Relaxed structures from a DFT study of an N vacancy near the interface of Si3N4 on GaN(1-100)

They can include metastable forms and reference structures, such as a clean host or a free molecule. Learned potentials proposed many of the starting structures, and made any amorphous part.

A periodic cell (Ga80H18N149Si50, charge +1), relaxed in r2SCAN:
297
Lattice="12.7344 0 0 0 10.3688 0 -0.7444 -0.0573 24.4299" pbc="T T T"
Ga 4.618 2.383 0.457
N 4.543 4.447 0.529
N 10.728 9.887 0.477
Ga 1.428 2.559 0.646
Ga 7.664 2.578 0.581
N 1.334 9.634 0.612
N 1.258 4.603 0.707
N 7.658 4.595 0.735
Ga 10.776 7.837 0.839
N 10.811 4.616 0.855
Ga 1.242 7.721 0.898
Ga 4.502 7.716 0.928
Ga 7.656 7.726 0.923
N 4.65 9.654 0.887
Ga 10.873 2.72 0.987
N 7.701 9.672 0.959
Ga 12.438 0.016 1.452
N 3.025 1.936 1.605
N 6.15 1.969 1.642
N 9.26 2.004 1.633
N 12.502 1.979 1.583
Ga 2.93 5.139 1.579
Ga 2.957 10.343 1.644
Ga 9.3 0.046 1.691
Ga 6.068 5.13 1.702
Ga 12.45 5.264 1.738
Ga 6.146 0.033 1.806
Ga 9.206 5.235 1.785
N 2.862 7.088 1.75
N 6.069 7.066 1.83
N 9.253 7.166 1.843
N 12.351 7.209 1.816
N 2.943 4.529 3.443
N 12.467 9.778 3.38
Ga 2.988 2.576 3.454
Ga 6.119 2.582 3.495
Ga 9.273 2.605 3.546
Ga 12.514 2.592 3.505
N 6.099 4.522 3.527
N 12.471 4.544 3.528
N 2.929 9.714 3.475
N 9.324 9.761 3.52
N 9.273 4.546 3.573
Ga 2.904 7.753 3.567
Ga 6.096 7.761 3.617
Ga 9.281 7.802 3.634
Ga 12.437 7.823 3.607
N 6.128 9.719 3.598
Ga 1.33 0 4.372
Ga 4.51 -0.011 4.449
Ga 10.922 0.019 4.417
N 4.54 1.939 4.432
N 1.374 1.954 4.386
N 7.705 1.95 4.446
N 10.906 1.972 4.412
Ga 1.356 5.176 4.422
Ga 4.505 5.17 4.442
Ga 7.727 0.001 4.468
Ga 7.678 5.184 4.488
Ga 10.885 5.19 4.482
N 1.31 7.132 4.467
N 4.49 7.121 4.49
N 7.689 7.132 4.518
N 10.87 7.142 4.521
N 1.351 9.721 6.216
Ga 1.375 2.579 6.257
Ga 4.548 2.583 6.28
Ga 7.721 2.584 6.303
Ga 10.919 2.582 6.287
N 1.37 4.531 6.259
N 4.536 4.534 6.278
N 7.707 4.531 6.306
N 10.9 4.53 6.304
Ga 1.343 7.763 6.299
Ga 4.522 7.765 6.319
Ga 7.705 7.767 6.341
Ga 10.889 7.766 6.342
N 4.524 9.719 6.272
N 7.738 9.72 6.279
N 10.933 9.725 6.251
Ga 2.93 -0.011 7.178
Ga 6.132 -0.005 7.167
Ga 9.338 -0.015 7.174
N -0.211 1.935 7.194
N 2.955 1.943 7.197
N 6.132 1.949 7.222
N 9.328 1.939 7.202
Ga 2.954 5.169 7.215
Ga 6.12 5.173 7.233
Ga 9.3 5.16 7.236
Ga 12.511 5.156 7.204
N 2.93 7.122 7.216
N 6.111 7.126 7.239
N 9.292 7.112 7.241
N 12.493 7.11 7.212
Ga -0.211 10.349 7.187
Ga 2.983 2.588 9.044
N -0.202 4.494 9.033
Ga -0.241 7.734 9.041
Ga 2.952 7.761 9.044
N -0.18 9.689 9.019
N 2.96 9.716 9.006
N 6.152 9.729 8.974
N 9.345 9.688 8.979
Ga -0.187 2.543 9.058
Ga 6.159 2.597 9.078
Ga 9.345 2.56 9.06
N 2.989 4.536 9.055
N 6.145 4.539 9.064
N 9.297 4.507 9.068
Ga 9.285 7.734 9.077
Ga 6.131 7.775 9.074
Ga 4.567 0.033 9.873
Ga 7.756 -0.015 9.873
Ga 10.92 5.099 9.946
N 1.353 7.093 9.939
N 10.893 7.051 9.931
Ga 10.938 10.294 9.903
N 1.422 1.91 9.996
N 7.761 1.947 10
N 10.952 1.879 9.967
N 4.555 1.991 10.015
Ga 1.387 5.135 9.968
Ga 4.579 5.178 10.021
Ga 7.711 5.159 10.041
N 4.535 7.129 9.978
N 7.695 7.109 10.034
Ga 1.402 10.325 9.993
N 7.771 9.68 11.639
N 4.633 9.772 11.643
N 10.928 4.398 11.747
Ga 1.321 7.729 11.745
N 10.962 9.585 11.679
Ga 1.485 2.517 11.841
Ga 10.999 2.453 11.824
N 1.433 4.463 11.79
Ga 10.853 7.645 11.752
Ga 4.509 7.816 11.781
Ga 7.815 2.594 11.861
Ga 4.587 2.667 11.877
N 7.678 4.547 11.9
N 4.631 4.614 11.885
Ga 7.665 7.758 11.891
N 1.456 9.683 11.851
Ga 6.24 0.044 12.549
N -0.28 6.964 12.625
Ga 9.375 10.141 12.61
N -0.068 1.829 12.746
N 6.195 1.965 12.656
Ga -0.209 4.959 12.703
N 2.878 7.089 12.698
Ga -0.209 10.232 12.734
N 9.404 1.727 12.777
Ga 9.357 4.964 12.762
Ga 2.971 5.154 12.778
N 9.292 6.947 12.763
Ga 3.161 10.323 12.773
N 6.023 7.359 12.94
N 3.068 1.916 12.985
Ga 6.146 5.293 13.039
H 6.186 2.144 13.663
H 12.003 9.837 14.119
Si 2.715 7.963 14.224
N 3.879 9.152 14.15
N 9.003 9.214 14.215
N 9.338 3.872 14.337
N -0.26 4.013 14.333
Si -0.263 7.431 14.289
N 3.226 4.329 14.429
Si 9.315 7.555 14.437
Si 5.489 8.54 14.367
N 6.397 9.96 14.374
Si 9.611 2.182 14.489
Si -0.062 2.352 14.454
N 1.109 8.438 14.622
Si 2.973 2.643 14.659
N 6.071 4.986 14.992
N 10.917 7.517 14.961
N 11.197 1.751 15.107
Si 7.899 10.047 15.184
N 1.457 2.133 15.396
N 0.322 6.271 15.386
H 11.195 0.816 15.501
Si 4.535 4.401 15.54
N 8.467 6.325 15.492
N 8.579 1.253 15.612
N 2.932 7.097 15.674
N 4.337 2.639 15.84
Si 9.221 4.687 15.798
Si -0.302 4.803 15.818
N 5.623 7.564 15.776
H 10.971 7.263 15.939
Si 6.801 6.289 16.031
Si 1.33 7.398 16.07
H 7.339 3.604 16.499
N 10.82 4.842 16.464
N 7.724 9.061 16.558
Si 4.236 7.085 16.699
H 6.749 8.814 16.702
N 2.332 0.096 16.868
N 8.286 3.612 16.879
N 4.345 5.346 17.009
Si 1.719 1.744 17.128
H 1.638 4.887 17.087
N 0.698 4.526 17.222
Si 8.647 1.903 17.27
Si 4.533 2.222 17.518
N 0.879 7.973 17.556
H 9.941 9.774 17.577
Si 1.126 9.687 17.776
N 12.13 9.927 17.767
N 6.706 6.194 17.928
N 4.856 0.561 18.038
Si 8.564 9.492 17.955
N 10.157 2.121 18.132
Si 10.952 5.328 18.053
N 3.88 8.071 18.086
Si 3.497 9.828 18.101
N 0.303 2.009 18.201
N 2.94 2.492 18.168
N 7.773 0.674 18.35
N 5.745 3.254 18.307
Si 5.438 5.03 18.289
N 10.967 7.02 18.271
H 8.5 4.992 18.415
Si 12.144 8.22 18.388
Si 11.576 1.039 18.497
Si 0.445 3.7 18.708
H 2.349 6.172 18.846
N 9.377 5.109 18.936
N 8.52 8.079 18.965
Si 6.236 0.227 19.083
N 11.636 4.257 19.196
N 2.118 9.838 19.208
Si 6.923 7.462 19.269
Si 10.082 3.392 19.418
Si 9.649 6.918 19.389
Si 3.428 6.977 19.409
N 6.091 8.938 19.397
N 4.755 5.803 19.716
Si 2.892 2.857 19.89
N 1.645 4.125 19.913
Si 6.086 2.701 20.032
N -0.149 8.4 20.013
N 11.104 0.468 20.108
H 5.35 8.85 20.088
N 4.499 3.212 20.531
Si 1.487 8.937 20.491
N 5.959 1.029 20.59
N 7.548 3.254 20.646
N 2.8 7.807 20.815
H -0.585 3.42 21.042
N 10.051 6.902 21.003
N 6.906 7.122 20.976
Si 11.857 9.576 21.047
N 2.23 1.824 21.072
Si 10.623 1.824 21.085
Si 4.732 4.77 21.115
H 7.061 6.158 21.241
H 10.748 6.197 21.256
N -0.602 2.498 21.463
Si 1.732 4.928 21.468
H 2.923 1.257 21.552
N 0.655 9.803 21.767
N 3.323 5.123 21.908
Si 0.967 2.282 22.137
Si 8.084 2.791 22.196
N 1.122 6.347 22.337
Si 9.751 7.895 22.34
Si 5.761 0.894 22.356
N 9.512 1.539 22.418
Si 6.843 8.169 22.413
N 10.816 9.277 22.357
Si 2.567 7.417 22.506
N 8.381 9.008 22.537
H 11.497 3.821 22.573
N 5.598 4.799 22.65
N 1.162 3.883 22.669
N 5.611 9.461 22.702
N 11.412 4.787 22.902
N 8.488 4.385 22.971
Si 9.549 10.22 23.062
N 6.934 1.913 23.17
N 2.566 9.1 23.156
N 4.282 1.162 23.315
Si 0.3 5.172 23.427
Si 4.087 5.256 23.432
Si 1.125 10.062 23.375
Si 7.011 5.23 23.513
N 0.942 1.372 23.564
Si 9.923 5.16 23.605
N 6.913 6.944 23.632
Si 4.072 9.834 23.563
N 3.73 6.89 23.66
N 9.904 6.855 23.663
H 0.009 6.826 24.073
H 6.88 9.889 24.41

A periodic cell (Ga80H18N149Si50, charge +1), relaxed in r2SCAN:
297
Lattice="12.7344 0 0 0 10.3688 0 -0.7444 -0.0573 24.4299" pbc="T T T"
Ga 4.609 2.391 0.462
N 4.54 4.454 0.536
N 10.72 9.898 0.464
Ga 1.419 2.564 0.643
Ga 7.653 2.587 0.615
N 1.326 9.639 0.617
N 1.253 4.609 0.703
N 7.654 4.601 0.735
Ga 10.771 7.843 0.829
N 10.801 4.628 0.855
Ga 1.237 7.726 0.897
Ga 4.494 7.722 0.931
Ga 7.65 7.732 0.923
N 4.642 9.661 0.889
Ga 10.872 2.736 1.015
N 7.694 9.68 0.96
Ga 12.431 0.022 1.452
N 3.016 1.942 1.602
N 9.256 2.01 1.639
N 12.498 1.985 1.589
Ga 2.922 5.146 1.583
Ga 2.947 10.347 1.647
Ga 9.297 0.05 1.69
N 6.138 1.973 1.651
Ga 6.063 5.139 1.709
Ga 12.447 5.273 1.738
Ga 6.138 0.035 1.81
Ga 9.203 5.248 1.791
N 2.857 7.093 1.753
N 6.064 7.073 1.832
N 9.247 7.177 1.841
N 12.342 7.216 1.813
N 2.94 4.533 3.445
N 12.463 9.784 3.379
Ga 2.984 2.58 3.455
Ga 6.114 2.587 3.505
Ga 12.514 2.598 3.513
N 6.098 4.527 3.53
N 12.468 4.55 3.526
N 2.926 9.719 3.477
N 9.323 9.768 3.518
Ga 9.271 2.611 3.557
N 9.271 4.552 3.574
Ga 2.901 7.758 3.571
Ga 6.094 7.766 3.622
Ga 9.279 7.808 3.635
Ga 12.433 7.828 3.606
N 6.125 9.723 3.6
Ga 1.327 0.004 4.375
Ga 10.921 0.023 4.42
N 4.535 1.943 4.434
N 1.373 1.958 4.388
N 7.702 1.954 4.449
N 10.904 1.977 4.415
Ga 1.353 5.181 4.425
Ga 4.503 5.174 4.446
Ga 4.507 -0.007 4.453
Ga 7.726 0.004 4.471
Ga 7.677 5.19 4.494
Ga 10.884 5.196 4.485
N 1.305 7.137 4.467
N 4.487 7.125 4.491
N 7.688 7.137 4.519
N 10.867 7.147 4.52
N 1.351 9.724 6.217
Ga 1.376 2.582 6.262
Ga 4.548 2.586 6.284
Ga 7.722 2.587 6.309
Ga 10.92 2.585 6.293
N 1.371 4.534 6.26
N 4.538 4.537 6.28
N 7.708 4.534 6.308
N 10.901 4.533 6.305
Ga 1.343 7.766 6.303
Ga 4.523 7.768 6.323
Ga 7.706 7.77 6.345
Ga 10.889 7.769 6.345
N 4.526 9.721 6.273
N 7.74 9.723 6.279
N 10.934 9.727 6.251
Ga -0.21 -0.018 7.191
Ga 2.932 -0.01 7.181
Ga 6.134 -0.004 7.17
Ga 9.339 -0.013 7.178
N -0.209 1.937 7.195
N 2.956 1.945 7.197
N 9.329 1.941 7.204
N 6.133 1.951 7.223
Ga 2.955 5.172 7.218
Ga 6.122 5.175 7.239
Ga 9.301 5.163 7.241
Ga 12.512 5.158 7.208
N 2.931 7.124 7.216
N 6.112 7.128 7.241
N 9.293 7.114 7.243
N 12.493 7.112 7.214
Ga 2.988 2.589 9.046
N -0.198 4.494 9.035
Ga -0.238 7.734 9.046
Ga 2.956 7.761 9.048
N -0.176 9.689 9.02
N 2.965 9.716 9.006
N 6.158 9.729 8.975
N 9.348 9.688 8.98
Ga -0.183 2.544 9.062
Ga 6.164 2.598 9.082
Ga 9.349 2.561 9.065
N 2.994 4.537 9.055
N 6.151 4.54 9.068
N 9.301 4.508 9.07
Ga 9.288 7.735 9.082
Ga 6.136 7.775 9.08
Ga 4.573 0.032 9.875
Ga 7.761 -0.015 9.878
N 1.358 7.093 9.94
N 10.897 7.051 9.934
Ga 10.941 10.294 9.907
N 1.427 1.909 9.993
N 7.766 1.947 10.002
N 10.956 1.879 9.968
N 4.561 1.99 10.014
Ga 1.392 5.135 9.97
Ga 10.924 5.099 9.953
Ga 4.585 5.178 10.025
N 4.539 7.128 9.979
N 7.7 7.108 10.038
Ga 1.407 10.324 9.994
Ga 7.718 5.158 10.05
N 7.779 9.679 11.642
N 4.642 9.769 11.642
Ga 1.328 7.725 11.749
N 10.966 9.582 11.68
Ga 1.494 2.516 11.839
Ga 11.006 2.452 11.827
N 10.936 4.396 11.751
N 1.442 4.461 11.788
Ga 10.857 7.642 11.759
Ga 4.516 7.813 11.786
N 1.465 9.679 11.849
Ga 7.824 2.593 11.866
Ga 4.597 2.666 11.875
N 7.688 4.545 11.908
N 4.64 4.612 11.886
Ga 7.676 7.756 11.9
Ga 6.249 0.041 12.554
N -0.273 6.964 12.627
Ga 9.383 10.141 12.618
N -0.058 1.822 12.737
N 6.203 1.962 12.657
Ga -0.201 4.957 12.706
N 2.885 7.085 12.703
Ga -0.202 10.226 12.731
N 9.413 1.73 12.78
Ga 9.367 4.958 12.782
Ga 2.979 5.151 12.78
N 9.3 6.94 12.77
Ga 3.169 10.317 12.771
N 6.031 7.356 12.941
N 3.082 1.911 12.976
Ga 6.156 5.292 13.045
H 6.193 2.141 13.664
N 3.889 9.148 14.148
H 12.014 9.825 14.114
Si 2.723 7.962 14.231
N 9.005 9.201 14.213
N -0.236 4.001 14.328
Si -0.255 7.432 14.293
Si -0.047 2.341 14.445
N 9.359 3.879 14.36
N 3.237 4.316 14.427
Si 9.324 7.545 14.448
Si 5.498 8.536 14.369
N 6.405 9.956 14.379
Si 9.624 2.186 14.495
Si 2.987 2.63 14.649
N 1.118 8.438 14.628
N 6.079 4.982 14.997
N 10.928 7.519 14.969
N 11.213 1.74 15.097
Si 7.911 10.04 15.188
N 1.478 2.097 15.375
N 0.337 6.266 15.375
H 11.208 0.804 15.489
Si 4.544 4.394 15.537
N 8.482 6.322 15.509
N 8.599 1.236 15.606
N 2.945 7.098 15.682
N 4.351 2.629 15.84
Si 9.249 4.682 15.843
Si -0.274 4.793 15.814
N 5.634 7.557 15.776
H 10.983 7.25 15.944
Si 6.818 6.284 16.045
Si 1.339 7.387 16.076
H 7.38 3.544 16.396
N 10.861 4.842 16.478
N 7.734 9.067 16.569
Si 4.252 7.077 16.704
H 6.763 8.799 16.706
N 2.362 0.07 16.87
N 8.29 3.578 16.856
H 1.745 4.803 16.963
N 4.335 5.329 17.007
Si 1.738 1.714 17.105
N 0.8 4.482 17.151
Si 8.68 1.899 17.257
Si 4.536 2.214 17.514
N 0.884 7.959 17.562
H 9.964 9.748 17.586
N 12.15 9.925 17.748
Si 1.141 9.67 17.775
N 6.659 6.223 17.933
Si 8.59 9.463 17.968
N 4.875 0.566 18.062
N 10.205 2.125 18.086
Si 10.961 5.349 18.078
N 3.897 8.061 18.098
Si 3.515 9.816 18.112
N 0.342 1.988 18.178
N 2.947 2.472 18.166
N 10.951 7.041 18.245
N 5.735 3.253 18.334
Si 5.43 5.04 18.287
N 7.815 0.673 18.363
Si 12.13 8.22 18.373
Si 11.601 1.042 18.465
Si 0.525 3.691 18.641
H 2.343 6.172 18.837
N 9.465 5.086 18.975
N 8.523 8.053 18.974
Si 6.279 0.23 19.077
N 11.746 4.244 19.137
N 2.129 9.828 19.213
Si 10.175 3.457 19.317
Si 6.928 7.467 19.259
Si 9.611 6.807 19.36
Si 3.419 6.969 19.411
N 6.108 8.954 19.4
N 4.73 5.766 19.727
Si 2.862 2.826 19.887
N 1.673 4.121 19.902
Si 5.984 2.678 20.017
N -0.159 8.41 20
N 11.107 0.486 20.082
H 5.356 8.866 20.076
H 7.851 4.14 20.387
Si 1.473 8.928 20.486
N 6.019 1.047 20.607
N 4.45 3.179 20.565
N 7.437 3.278 20.731
N 2.788 7.796 20.818
Si 10.595 1.851 21.025
H -0.584 3.406 20.979
N 10.013 6.889 20.99
N 6.855 7.136 20.976
Si 11.844 9.587 21.027
N 2.174 1.8 21.056
Si 4.686 4.751 21.125
H 6.822 6.174 21.269
H 10.691 6.174 21.257
H 2.833 1.175 21.505
N -0.645 2.519 21.473
Si 1.717 4.922 21.459
N 0.639 9.793 21.767
N 3.3 5.114 21.932
Si 0.925 2.278 22.131
Si 8.108 2.757 22.291
N 1.111 6.344 22.335
Si 9.733 7.891 22.311
N 10.792 9.283 22.329
Si 5.752 0.892 22.375
N 9.481 1.537 22.372
Si 6.824 8.175 22.41
H 11.49 3.835 22.53
Si 2.553 7.419 22.508
N 8.36 9.009 22.531
N 5.588 4.797 22.644
N 1.143 3.876 22.657
N 5.598 9.471 22.708
N 11.405 4.788 22.905
N 8.485 4.378 22.963
Si 9.534 10.214 23.045
N 6.925 1.906 23.2
N 2.554 9.106 23.157
N 4.272 1.171 23.32
Si 0.291 5.168 23.42
Si 4.077 5.264 23.442
Si 1.107 10.062 23.373
Si 6.997 5.234 23.515
N 0.909 1.371 23.561
Si 9.925 5.17 23.605
N 6.895 6.945 23.63
Si 4.056 9.841 23.567
N 3.722 6.899 23.662
N 9.886 6.864 23.654
H 0.013 6.843 24.066
H 6.874 9.895 24.41

A periodic cell (Ga80H18N149Si50, charge +1), relaxed in r2SCAN:
297
Lattice="12.7344 0 0 0 10.3688 0 -0.7444 -0.0573 24.4299" pbc="T T T"
Ga 4.64 2.409 0.462
Ga 10.907 2.493 0.526
N 4.558 4.461 0.527
Ga 7.726 2.59 0.567
N 1.384 9.614 0.616
N 10.803 9.766 0.619
Ga 1.437 2.537 0.661
N 1.273 4.584 0.701
N 7.673 4.618 0.703
N 10.811 4.496 0.76
Ga 1.255 7.698 0.914
Ga 4.529 7.737 0.934
Ga 10.811 7.778 0.907
N 4.699 9.679 0.874
Ga 7.689 7.736 0.971
N 7.738 9.673 0.976
N 12.502 1.943 1.534
N 9.318 1.974 1.545
Ga 12.503 10.357 1.506
N 3.059 1.932 1.603
N 6.196 1.984 1.609
Ga 2.934 5.135 1.585
Ga 2.994 10.339 1.649
Ga 9.332 0.031 1.727
Ga 6.085 5.137 1.706
Ga 12.43 5.172 1.708
N 2.891 7.086 1.748
Ga 6.184 0.046 1.813
Ga 9.263 5.171 1.755
N 6.087 7.07 1.84
N 12.381 7.133 1.835
N 9.269 7.109 1.866
Ga 12.499 2.557 3.435
N 2.956 4.518 3.441
N 12.5 9.737 3.405
Ga 3 2.565 3.454
Ga 6.15 2.576 3.486
Ga 9.324 2.574 3.464
N 6.113 4.514 3.519
N 9.29 4.513 3.549
N 12.475 4.508 3.513
N 2.954 9.702 3.476
N 9.34 9.731 3.539
Ga 2.92 7.74 3.572
Ga 6.111 7.756 3.631
Ga 9.297 7.769 3.649
Ga 12.457 7.779 3.617
N 6.148 9.716 3.597
Ga 10.944 -0.009 4.424
N 1.374 1.94 4.361
N 4.564 1.933 4.42
N 7.744 1.941 4.412
N 10.919 1.94 4.391
Ga 1.356 5.15 4.41
Ga 4.517 5.16 4.441
Ga 1.352 10.356 4.38
Ga 7.748 -0.007 4.474
Ga 7.702 5.165 4.474
Ga 10.897 5.158 4.471
N 1.331 7.108 4.474
N 4.505 7.112 4.494
N 7.7 7.114 4.525
N 10.886 7.112 4.529
Ga 4.53 10.351 4.452
Ga 1.373 2.565 6.237
N 1.361 9.707 6.222
Ga 4.558 2.574 6.273
Ga 7.739 2.572 6.279
Ga 10.925 2.562 6.265
N 1.371 4.517 6.252
N 4.542 4.525 6.274
N 7.715 4.519 6.295
N 10.903 4.511 6.296
Ga 1.351 7.748 6.303
Ga 10.896 7.747 6.347
Ga 4.529 7.756 6.324
Ga 7.712 7.755 6.346
N 4.533 9.71 6.273
N 7.745 9.709 6.283
N 10.941 9.705 6.257
Ga 6.14 -0.012 7.168
N -0.208 1.922 7.185
N 2.959 1.936 7.184
N 6.147 1.943 7.209
N 9.336 1.927 7.194
Ga 9.305 5.146 7.231
Ga 12.512 5.14 7.199
Ga 2.955 5.158 7.209
Ga 6.129 5.163 7.228
N 2.937 7.111 7.219
N 6.117 7.117 7.242
N 9.298 7.099 7.245
N 12.5 7.095 7.216
Ga -0.204 10.337 7.19
Ga 2.937 10.35 7.179
Ga 9.345 10.342 7.176
Ga 2.977 2.583 9.034
N -0.211 4.487 9.031
Ga -0.246 7.726 9.044
Ga 2.948 7.756 9.046
N -0.185 9.682 9.023
N 2.957 9.711 9.009
N 6.15 9.725 8.976
N 9.342 9.681 8.983
Ga -0.194 2.536 9.051
Ga 6.161 2.593 9.069
Ga 9.343 2.553 9.054
N 2.982 4.532 9.051
N 6.144 4.535 9.062
N 9.292 4.501 9.065
Ga 9.283 7.727 9.08
Ga 6.129 7.77 9.077
Ga 4.564 0.031 9.872
Ga 7.754 -0.018 9.876
Ga 10.911 5.094 9.95
N 10.889 7.046 9.937
N 1.349 7.09 9.943
Ga 10.933 10.289 9.909
N 1.416 1.907 9.989
N 7.759 1.944 9.999
N 10.946 1.875 9.968
N 4.552 1.99 10.005
Ga 1.377 5.132 9.963
Ga 4.574 5.175 10.015
Ga 7.709 5.155 10.044
N 4.531 7.127 9.98
N 7.691 7.106 10.038
Ga 1.395 10.322 9.993
N 7.763 9.683 11.644
N 4.621 9.776 11.643
Ga 1.302 7.731 11.748
N 10.949 9.585 11.688
Ga 1.464 2.521 11.833
Ga 10.98 2.455 11.826
N 10.908 4.398 11.753
N 1.413 4.466 11.785
Ga 10.837 7.643 11.76
Ga 4.494 7.819 11.781
Ga 7.804 2.595 11.861
Ga 4.573 2.67 11.867
N 7.667 4.548 11.907
N 4.615 4.617 11.881
Ga 7.656 7.76 11.896
N 1.439 9.687 11.853
Ga 6.231 0.048 12.549
N -0.296 6.962 12.633
Ga 9.364 10.145 12.624
N -0.088 1.841 12.747
N 6.179 1.969 12.65
Ga -0.228 4.96 12.707
N 2.861 7.099 12.704
Ga -0.224 10.239 12.744
N 9.389 1.735 12.793
Ga 9.341 4.962 12.787
Ga 2.95 5.164 12.765
N 9.276 6.946 12.771
Ga 3.145 10.329 12.766
N 6.008 7.367 12.938
N 3.046 1.923 12.973
Ga 6.131 5.299 13.036
H 6.168 2.15 13.657
H 11.979 9.87 14.132
Si 2.685 7.979 14.229
N 3.856 9.165 14.151
N 8.98 9.21 14.222
N -0.29 4.029 14.344
Si -0.286 7.425 14.299
N 9.321 3.888 14.373
N 3.185 4.34 14.417
Si 9.294 7.552 14.447
Si 5.468 8.553 14.362
N 6.382 9.972 14.379
Si 9.594 2.196 14.51
Si -0.09 2.368 14.453
Si 2.934 2.652 14.639
N 1.074 8.448 14.623
N 6.041 4.993 14.991
N 10.896 7.515 14.971
N 11.181 1.769 15.127
Si 7.885 10.05 15.196
N 1.427 2.127 15.386
N 0.3 6.28 15.41
H 11.181 0.837 15.527
Si 4.498 4.415 15.519
N 8.448 6.329 15.507
N 8.585 1.244 15.637
N 2.897 7.13 15.686
N 4.299 2.644 15.806
Si -0.328 4.811 15.84
N 5.599 7.571 15.764
Si 9.209 4.69 15.855
Si 6.784 6.299 16.032
H 10.951 7.268 15.951
Si 1.293 7.425 16.089
H 7.359 3.527 16.418
N 10.81 4.841 16.52
N 7.7 9.068 16.569
Si 4.213 7.104 16.688
H 6.731 8.793 16.699
N 2.27 0.092 16.884
N 8.267 3.582 16.883
H 1.667 4.831 17.026
N 4.288 5.358 16.989
Si 1.66 1.739 17.121
N 0.726 4.484 17.19
Si 8.659 1.906 17.297
Si 4.464 2.225 17.467
N 0.821 7.997 17.572
H 9.929 9.768 17.594
Si 1.07 9.702 17.827
N 6.635 6.241 17.915
N 12.076 9.94 17.891
N 4.819 0.582 18.023
Si 8.556 9.467 17.966
N 2.89 2.498 18.149
Si 10.895 5.329 18.126
N 3.863 8.089 18.08
Si 3.457 9.834 18.095
N 0.279 1.997 18.243
N 10.138 2.123 18.248
N 7.771 0.678 18.348
N 5.662 3.274 18.254
Si 5.393 5.074 18.252
N 10.919 7.023 18.301
Si 12.094 8.209 18.445
Si 11.542 1.047 18.638
Si 0.461 3.701 18.684
H 2.333 6.196 18.849
Si 6.23 0.248 19.032
N 9.402 5.082 19.044
N 8.492 8.061 18.971
N 11.685 4.244 19.21
N 2.104 9.843 19.229
Si 6.892 7.49 19.266
Si 9.571 6.823 19.404
Si 3.413 7.003 19.402
N 6.067 8.979 19.399
Si 10.125 3.463 19.45
N 4.745 5.825 19.706
Si 5.865 2.722 19.907
Si 2.817 2.869 19.868
N 1.634 4.16 19.911
H 7.741 4.242 20.014
N -0.157 8.388 20.062
H 5.337 8.898 20.102
N 11.055 0.487 20.289
N 5.986 1.119 20.535
N 4.394 3.25 20.525
Si 1.479 8.934 20.508
N 7.228 3.552 20.568
N 2.814 7.824 20.816
H -0.562 3.418 20.946
N 2.164 1.823 21.032
N 9.997 6.902 21.022
N 6.877 7.201 20.997
Si 4.708 4.81 21.104
Si 11.864 9.544 21.133
H 6.972 6.244 21.297
H 10.713 6.207 21.252
H 2.804 1.14 21.415
Si 10.629 1.821 21.377
N -0.598 2.569 21.497
Si 1.73 4.97 21.465
N 0.683 9.806 21.788
N 3.323 5.171 21.914
Si 7.811 3.19 22.124
Si 0.972 2.317 22.156
Si 5.783 0.95 22.303
N 1.143 6.388 22.35
Si 9.767 7.87 22.371
Si 6.904 8.262 22.424
H 11.549 3.9 22.482
Si 2.599 7.447 22.509
N 10.935 9.137 22.49
N 5.607 4.837 22.638
N 8.469 9.058 22.602
N 1.194 3.917 22.671
N 5.677 9.551 22.678
N 8.453 4.568 22.873
N 11.437 4.849 22.86
N 10.01 1.446 23.024
N 6.985 2.035 23.028
N 2.631 9.148 23.136
N 4.344 1.223 23.306
Si 9.765 10.109 23.296
Si 0.318 5.203 23.435
Si 4.08 5.278 23.44
Si 1.168 10.074 23.384
Si 6.974 5.357 23.539
N 0.98 1.384 23.565
Si 9.959 5.185 23.596
N 6.886 7.04 23.65
Si 4.124 9.889 23.557
N 9.874 6.85 23.713
N 3.755 6.916 23.668
H 0.004 6.804 24.09
H 6.929 9.874 24.422
